Cr3TeBr7 (space group P3m1) by r²SCAN+rVV10 → enthalpy of formation -0.97 eV atom⁻¹
orthorhombic Ag₅CrCl₈ (space group Cmmm, #65) by r²SCAN+U → enthalpy of formation -0.84 eV atom⁻¹
rhombohedral NaLiB₂O₄ (space group R3, #146) by r²SCAN+rVV10 → enthalpy of formation -2.48 eV atom⁻¹
hexagonal Y₂PtSi₃ (space group P6/mmm, #191) by r2SCAN → enthalpy of formation -1.09 eV atom⁻¹
trigonal Rb₂ThCl₆ (space group P-3m1, #164) by r²SCAN0 → enthalpy of formation -2.49 eV atom⁻¹
rhombohedral Pb₂ZnWO₆ (space group R3, #146) by r²SCAN+rVV10 → enthalpy of formation -1.84 eV atom⁻¹
tetragonal CsRbThBr₆ (space group I-4, #82) by r²SCAN+rVV10 → enthalpy of formation -2.05 eV atom⁻¹
cubic NaSrIrH₆ (space group F-43m, #216) by r2SCAN → enthalpy of formation -0.66 eV atom⁻¹